First-principles data

r²SCAN on HSE06 geometries run on low quartz (SiO2), substitutional fluorine impurity at the oxygen site adjacent to a substitutional fluorine impurity at the oxygen site (F_O–F_O), charge +1, spin 1/2, about C1 symmetry, nucleus: O with 2 Si at 1.58 to 1.64 Å, 3.38 Å from the atom with the most spin (remark: this charge is never the stable one) finished: quadrupole coupling eQVzz/h of ¹⁷O = -5.87 MHz, net spin on the atom (in its Voronoi cell) = 0.043 electrons
r²SCAN on HSE06 geometries run on monoclinic HfO2 (P21/c), substitutional cobalt impurity at the hafnium site (Co_Hf), charge -2, spin 3/2, about C1 symmetry, nucleus: O with 2 Hf at 1.97 to 2.06 Å and 1 Co at 2.06 Å, 2.06 Å from the atom with the most spin finished: quadrupole coupling eQVzz/h of ¹⁷O = 0.59 MHz, net spin on the atom (in its Voronoi cell) = 0.051 electrons